{"compound": "Ta₆V₃O₁₁", "space_group": "P3̄m1", "method": "r2SCAN+U", "incompressibility [GPa]": 220}
{"compound": "PON", "space_group": "I212121", "measured": "PON (cristobalite-type, I-42d): bulk modulus 80 GPa (298 K, rough Birch-Murnaghan fit to all P-V data, including above the 12-20 GPa transition, synchrotron X-ray diffraction compression)", "method": "r2SCAN", "incompressibility [GPa]": 58}
{"compound": "ScAl₁₄N₁₅", "space_group": "Cmc2₁", "method": "r2SCAN", "incompressibility [GPa]": 205}
{"compound": "Sr₂CuNb₅O₁₀", "space_group": "Pma2", "method": "r2SCAN", "incompressibility [GPa]": 166}
{"compound": "Pt₂HfS₆", "space_group": "P3̄1m", "method": "r2SCAN+rVV10", "incompressibility [GPa]": 37}
{"compound": "CaNb4O8", "space_group": "Cm", "method": "r2SCAN", "incompressibility [GPa]": 177}
{"compound": "Ta₂V₃Ge", "space_group": "P6₃/mmc", "method": "r2SCAN", "incompressibility [GPa]": 199}
{"compound": "RbGaSb4", "space_group": "Pnma", "method": "r2SCAN+rVV10", "incompressibility [GPa]": 26}